First-principles data

According to r²SCAN, Fe6CoGe (iron cobalt germanide) (R-3m) has a volume of 12 Å^3/atom.

According to r2SCAN+rVV10, KNa3Al4S6 (potassium sodium aluminum sulfide) (C2/m) has a compression modulus of 39 GPa.

According to r2SCAN+rVV10, the (31-1) face of Sr2NbMoO6 (strontium niobium molybdenum oxide) (C2/m) has a work function Φ of 3.2 eV.

At the r2SCAN+rVV10 level, the orthorhombic lanthanum yttrium oxide(110) surface (Pnma) shows a specific surface energy of 1.5 J m-2.

At the r2SCAN+rVV10 level, the Nb-Pt compound Nb2Pt3 (Immm) shows a heat of formation of -0.7 eV/atom.

At the r2SCAN+rVV10 level, NaLa2Se3 (P-3m1) shows a heat of formation of -2.1 eV/atom.

According to r²SCAN, the (30-31) face of Ac-Ir-Ga compound AcIr3Ga2 (P6/mmm) has a work function Φ of 4.0 eV.

According to r²SCAN, the (110) face of Sc-Ir-Ga compound Sc3Ir4Ga8 (Fm-3m) has a specific surface energy of 1.4 J m-2.

According to r2SCAN, harmonic, Rb2AgAsS4 (P-1) has a frequency of the lowest-lying optic mode at the Brillouin-zone centre (r²SCAN, imaginary taken as negative) of 27 cm⁻¹, an ω_max(Γ) (r2SCAN, no LO-TO splitting) of 428 cm⁻¹, a lowest cell-doubling phonon frequency (r2SCAN, negative if imaginary) of 15 cm⁻¹, a wavenumber of the largest imaginary mode at the r²SCAN level (written as negative, 0 if absent) of 0 cm⁻¹, a phonon cutoff frequency from r2SCAN of 435 cm⁻¹ and a ⟨ωph⟩ (r2SCAN) of 160 cm⁻¹.

At the r2SCAN0 level, Lu8Y7VO24 (P-3m1) shows a volumetric mass density of 7.17 g/cm^3 and a signed distance to the hull of all other phases (positive above) of 130 meV/atom.

According to r²SCAN, LiBaN (lithium barium nitride) (Pnma) has a volumetric mass density of 4.72 g/cm^3, a signed distance to the hull of all other phases (positive above) of 34 meV/atom and a cohesive energy of the solid of 3.32 eV/atom.

According to r²SCAN, Ca7MgZr12O32 (calcium magnesium zirconium oxide) (Cm) has a volumetric mass density of 4.32 g/cm^3, a signed distance to the hull of all other phases (positive above) of 82 meV/atom and a cohesive energy of the solid of 6.91 eV/atom.

According to r2SCAN+rVV10, BaCa2Au4 (Immm) has a heat of formation of -0.8 eV/atom.

At the r2SCAN+rVV10 level, the Mo-Pd compound MoPd3 (R-3m) shows a volumetric mass density of 11.65 g/cm^3, a signed distance to the hull of all other phases (positive above) of 59 meV/atom, a cohesive energy of the solid of 4.87 eV/atom and a density of states at the Fermi energy of 1.15 per eV per atom.

According to r2SCAN+rVV10, against HSE06's band edges, Cr_In in cubic indium phosphide (F-43m) has a donor energy level below the bottom of the conduction band of 0.99 eV, an acceptor transition level relative to the valence band maximum of 1.06 eV, a depth of the defect's deepest level from the nearer band edge of 0.43 eV, a defect-related photoluminescence (PL) peak energy of 0.74 eV and a classical energy barrier to non-radiative capture at the defect of 0.56 eV.

At the r²SCAN level, the (11-2) face of Fe13Ge2 (iron germanide) (P-1) shows a specific surface energy of 2.1 J m-2.

At the r²SCAN level, Sr6Si2O (P21/c) shows a volume of 31 Å^3/atom.

At the r2SCAN+rVV10 level, the (103) face of Li2TaO3 (lithium tantalum oxide) (Immm) shows a specific surface energy of 1.3 J m-2.

At the r²SCAN level, the Zr-Ga-Al compound ZrGaAl2 (I4/mmm) shows a magnetic moment per atom of 0.0 μ_B/atom.

At the r2SCAN+U level, Ba2CoF6 (barium cobalt fluoride) (I4/mmm) shows a heat of formation of -3.6 eV/atom.

At the HSE level, Ga10Ge2O19 (P1) shows a theoretical smallest direct gap of 3.81 eV.

At the r²SCAN level, the TiFeBiSrO6(11-20) surface (R3) shows an E_ads (CO, metal/metalloid ion site) of -0.29 eV.

According to r2SCAN+rVV10, AgCd2InS4 (silver cadmium indium sulfide) (Pmn21) has a heat of formation of -0.7 eV/atom.

According to r²SCAN, NiP (nickel monophosphide) (Cmc21) has a volumetric mass density of 6.08 g/cm^3, a signed distance to the hull of all other phases (positive above) of 45 meV/atom, a cohesive energy of the solid of 4.45 eV/atom and a density of states at the Fermi energy of 0.37 per eV per atom.